| Compound | Symmetry | System | Functional | Remark | Result |
|---|---|---|---|---|---|
| rutile germanium oxide | P42/mnm | Cd_Ge | DD-RSH-CAM | - | distance from the Cd atom to its nearest neighbour, O (charge 0) 2.04 Å; displacement of the Cd atom from the lattice site (charge 0) 0.00 Å; distance from the Cd atom to its nearest neighbour, O (charge -1) 2.07 Å; displacement of the Cd atom from the lattice site (charge -1) 0.00 Å; distance from the Cd atom to its nearest neighbour, O (charge -2) 2.12 Å; displacement of the Cd atom from the lattice site (charge -2) 0.00 Å |
| Aurivillius-phase SrBi2Ta2O9 | Cmc21 | Cd on Sr's site | DD-RSH-CAM | this charge state isn't settled | distance from the Cd atom to its nearest neighbour, O (charge +2) 2.25 Å; displacement of the Cd atom from the lattice site (charge +2) 0.32 Å |